hexagonal Sc3Rh2IrSn3 (P-62m)
functional: r2SCAN
mean interband ε2 from 800 to 2500 nm: 17